{"compound": "a free-standing (110) film of 6 cation layers cut from rutile (P42/mnm) TiO2", "system": "2×1 cell, bare, doped with 2 Lu for Ti and 1 O vacancy per 38 Å² cell, dopants in the middle layers", "method": "r2SCAN+rVV10", "remark": "not checked against measurements", "average bond-vector distortion on doping, cation layer 1 from the surface, two-face average [angstrom]": 0.03, "average bond-vector distortion on doping, cation layer 2 from the surface, two-face average [angstrom]": 0.10, "average bond-vector distortion on doping, cation layer 3 from the surface, two-face average [angstrom]": 0.59}
{"compound": "m-Hf0.5Zr0.5O2 (-111) slab in vacuum (P21/c, 6 cation layers)", "system": "Hf and Zr in alternate planes, bare, doped with 2 La for Hf and 1 O vacancy per 44 Å² cell, dopants in the second cation layer", "method": "r2SCAN+rVV10", "remark": "not checked against measurements; includes a move of the O vacancy to the surface", "mean bond-vector displacement upon doping in cation plane 1 from the face nearest the dopants [angstrom]": 0.80, "mean bond-vector displacement upon doping in cation plane 2 from the face nearest the dopants [angstrom]": 0.65, "mean bond-vector displacement upon doping in cation plane 3 from the face nearest the dopants [angstrom]": 0.18, "mean bond-vector displacement upon doping in cation plane 4 from the face nearest the dopants [angstrom]": 0.07, "mean bond-vector displacement upon doping in cation plane 5 from the face nearest the dopants [angstrom]": 0.03, "mean bond-vector displacement upon doping in cation plane 6 from the face nearest the dopants [angstrom]": 0.02}
{"compound": "T-phase (P42/nmc) Hf0.5Zr0.5O2 (101) film with 6 layers of metal ions and vacuum on both sides", "system": "indexed on a 3.6 × 3.6 × 5.2 Å cell, Hf and Zr in alternate planes, bare, doped with 2 In for Hf and 1 O vacancy per 45 Å² cell, dopants in the middle layers", "method": "r2SCAN+rVV10", "remark": "not checked against measurements; the doped film is only metastable", "average bond-vector distortion on doping, cation layer 1 from the surface, two-face average [angstrom]": 0.18, "average bond-vector distortion on doping, cation layer 2 from the surface, two-face average [angstrom]": 0.27, "average bond-vector distortion on doping, cation layer 3 from the surface, two-face average [angstrom]": 0.23}
{"compound": "substrate-free film of 7 cation layers cut parallel to (0001) from a wurtzite-type ZnO crystal (P63mc)", "system": "2×2 cell, with 2 × (OH⁻ added on the positive face and H⁺ added on the negative face), doped with 1 In for Zn and 1 N for O per 36 Å² cell, dopants in the outermost cation layer at the polarization's negative face", "method": "r2SCAN+rVV10", "remark": "not checked against measurements", "mean change on doping in the bond vectors of cation layer 1, counted from the polarization's positive face [angstrom]": 0.00, "mean change on doping in the bond vectors of cation layer 2, counted from the polarization's positive face [angstrom]": 0.00, "mean change on doping in the bond vectors of cation layer 3, counted from the polarization's positive face [angstrom]": 0.00, "mean change on doping in the bond vectors of cation layer 4, counted from the polarization's positive face [angstrom]": 0.00, "mean change on doping in the bond vectors of cation layer 5, counted from the polarization's positive face [angstrom]": 0.01, "mean change on doping in the bond vectors of cation layer 6, counted from the polarization's positive face [angstrom]": 0.02}
{"compound": "6-cation-layer rutile (P42/mnm) TiO2(110) slab in vacuum", "system": "2×1 cell, bare, doped with 2 La for Ti and 1 O vacancy per 38 Å² cell, dopants in the middle layers", "method": "r2SCAN+rVV10", "remark": "not checked against measurements", "average bond-vector distortion on doping, cation layer 1 from the surface, two-face average [angstrom]": 0.02, "average bond-vector distortion on doping, cation layer 2 from the surface, two-face average [angstrom]": 0.08, "average bond-vector distortion on doping, cation layer 3 from the surface, two-face average [angstrom]": 0.81}
{"compound": "substrate-free film of 6 cation layers cut parallel to (10-10) from a wurtzite-type AlN crystal (P63mc)", "system": "3×2 cell, bare, doped with 1 Y for Al per 92 Å² cell, dopants in the second cation layer", "method": "r2SCAN+rVV10", "remark": "not checked against measurements", "mean bond-vector displacement upon doping in cation plane 1 from the face nearest the dopants [angstrom]": 0.11, "mean bond-vector displacement upon doping in cation plane 2 from the face nearest the dopants [angstrom]": 0.09, "mean bond-vector displacement upon doping in cation plane 3 from the face nearest the dopants [angstrom]": 0.02, "mean bond-vector displacement upon doping in cation plane 4 from the face nearest the dopants [angstrom]": 0.01, "mean bond-vector displacement upon doping in cation plane 5 from the face nearest the dopants [angstrom]": 0.00, "mean bond-vector displacement upon doping in cation plane 6 from the face nearest the dopants [angstrom]": 0.00}
{"compound": "free-standing (101)-oriented anatase TiO2 film (I41/amd, 6 cation layers thick)", "system": "2×1 cell, bare, doped with 2 Ga for Ti and 1 O vacancy per 39 Å² cell, dopants in the outermost cation layer", "method": "r2SCAN+rVV10", "remark": "not checked against measurements", "mean bond-vector displacement upon doping in cation plane 1 from the face nearest the dopants [angstrom]": 0.38, "mean bond-vector displacement upon doping in cation plane 2 from the face nearest the dopants [angstrom]": 0.07, "mean bond-vector displacement upon doping in cation plane 3 from the face nearest the dopants [angstrom]": 0.03, "mean bond-vector displacement upon doping in cation plane 4 from the face nearest the dopants [angstrom]": 0.01, "mean bond-vector displacement upon doping in cation plane 5 from the face nearest the dopants [angstrom]": 0.01, "mean bond-vector displacement upon doping in cation plane 6 from the face nearest the dopants [angstrom]": 0.01}
{"compound": "a free-standing (100) film of 6 cation layers cut from polar orthorhombic (Pca21) Hf0.5Zr0.5O2", "system": "polar axis c, Hf and Zr in alternate planes, 1×2 cell, bare, doped with 1 Ge for Hf per 51 Å² cell, dopants in the second cation layer at the face with the lower vacuum level before doping", "method": "r2SCAN+rVV10", "remark": "not checked against measurements", "average change in bond vectors upon doping, cation layer 1 counted from the side whose vacuum level is higher before doping [angstrom]": 0.02, "average change in bond vectors upon doping, cation layer 2 counted from the side whose vacuum level is higher before doping [angstrom]": 0.04, "average change in bond vectors upon doping, cation layer 3 counted from the side whose vacuum level is higher before doping [angstrom]": 0.07, "average change in bond vectors upon doping, cation layer 4 counted from the side whose vacuum level is higher before doping [angstrom]": 0.16, "average change in bond vectors upon doping, cation layer 5 counted from the side whose vacuum level is higher before doping [angstrom]": 0.34, "average change in bond vectors upon doping, cation layer 6 counted from the side whose vacuum level is higher before doping [angstrom]": 0.30}
{"compound": "free-standing (101)-oriented anatase TiO2 film (I41/amd, 6 cation layers thick)", "system": "2×1 cell, bare, doped with 1 Hf for Ti per 39 Å² cell, dopants in the outermost cation layer", "method": "r2SCAN+rVV10", "remark": "not checked against measurements", "mean bond-vector displacement upon doping in cation plane 1 from the face nearest the dopants [angstrom]": 0.10, "mean bond-vector displacement upon doping in cation plane 2 from the face nearest the dopants [angstrom]": 0.04, "mean bond-vector displacement upon doping in cation plane 3 from the face nearest the dopants [angstrom]": 0.02, "mean bond-vector displacement upon doping in cation plane 4 from the face nearest the dopants [angstrom]": 0.01, "mean bond-vector displacement upon doping in cation plane 5 from the face nearest the dopants [angstrom]": 0.00, "mean bond-vector displacement upon doping in cation plane 6 from the face nearest the dopants [angstrom]": 0.00}
{"compound": "m-HfO2 (-111) slab in vacuum (P21/c, 6 cation layers)", "system": "with 2 H2O taken up on each face, doped with 2 Gd for Hf and 1 O vacancy per 44 Å² cell, dopants in the second cation layer", "method": "r2SCAN+rVV10", "remark": "not checked against measurements", "mean bond-vector displacement upon doping in cation plane 1 from the face nearest the dopants [angstrom]": 0.49, "mean bond-vector displacement upon doping in cation plane 2 from the face nearest the dopants [angstrom]": 0.48, "mean bond-vector displacement upon doping in cation plane 3 from the face nearest the dopants [angstrom]": 0.19, "mean bond-vector displacement upon doping in cation plane 4 from the face nearest the dopants [angstrom]": 0.09, "mean bond-vector displacement upon doping in cation plane 5 from the face nearest the dopants [angstrom]": 0.04, "mean bond-vector displacement upon doping in cation plane 6 from the face nearest the dopants [angstrom]": 0.03}
{"compound": "free-standing (010) slab of polar orthorhombic (Pca21) Hf0.5Zr0.5O2 with 6 cation layers", "system": "polar axis c, Hf and Zr in alternate planes, 2×1 cell, bare, doped with 2 Gd for Hf and 1 O vacancy per 53 Å² cell, dopants in the outermost cation layer", "method": "r2SCAN+rVV10", "remark": "not checked against measurements", "mean bond-vector displacement upon doping in cation plane 1 from the face nearest the dopants [angstrom]": 0.68, "mean bond-vector displacement upon doping in cation plane 2 from the face nearest the dopants [angstrom]": 0.28, "mean bond-vector displacement upon doping in cation plane 3 from the face nearest the dopants [angstrom]": 0.10, "mean bond-vector displacement upon doping in cation plane 4 from the face nearest the dopants [angstrom]": 0.02, "mean bond-vector displacement upon doping in cation plane 5 from the face nearest the dopants [angstrom]": 0.01, "mean bond-vector displacement upon doping in cation plane 6 from the face nearest the dopants [angstrom]": 0.00}
{"compound": "m-ZrO2 (111) slab in vacuum (P21/c, 6 cation layers)", "system": "bare, doped with 1 Al for Zr and 1 interstitial H per 49 Å² cell, dopants in the middle layers", "method": "r2SCAN+rVV10", "remark": "not checked against measurements", "average bond-vector distortion on doping, cation layer 1 from the surface, two-face average [angstrom]": 0.03, "average bond-vector distortion on doping, cation layer 2 from the surface, two-face average [angstrom]": 0.06, "average bond-vector distortion on doping, cation layer 3 from the surface, two-face average [angstrom]": 0.20}